First-principles data

| Formula | Method | Si 2p chemical shift for the right-hand atom [eV] |
|---|---|---|
| NC-Si-Si(NH)-CH₃ dimer structure | VASP (PBE, half hole) | 0.47 |
| H–Si–CH2–Si–F dimers | Quantum ESPRESSO (PBE, equivalent core) | 1.44 |
| HO–Si(μ-O)Si(NH)–OH dimer subjected to −1% strain | Quantum ESPRESSO (PBE, equivalent core) | 2.13 |
| H–Si(O)–S–Si–OH dimers at +1.5% strain | Quantum ESPRESSO (PBE, equivalent core) | 1.12 |
| Cl–Si–O–Si(O)–OCH3 dimers | VASP (PBE, half hole) | 1.92 |
| surface of Si–CH₂–Si dimers terminated by H (left) and OH (right), strained by +0.5 percent | VASP (PBE, half hole) | 1.13 |
| surface with F–Si(O)–O–Si–OCH₃ dimers at an applied strain of +1% | VASP (PBE, half hole) | 1.59 |
| F–Si(O)–O–Si(CH₂)–CH₃ dimer under +1% strain | VASP (PBE, half hole) | 1.02 |
| NC-Si(O)(O)-S-Si-H dimer configuration at ε = +0.5% | VASP (PBE, initial state) | 0.13 |
| H-Si(O)-S-Si-Cl dimer structure at +2% strain | r²SCAN ΔSCF with a full core hole | 1.49 |
| NH-bridged dimer F-Si(O)-NH-Si-H (strain = +1%) | VASP (PBE, initial state) | 0.13 |
| F–Si(O)(O)–O–Si–Cl dimer | Quantum ESPRESSO (PBE, equivalent core) | 1.81 |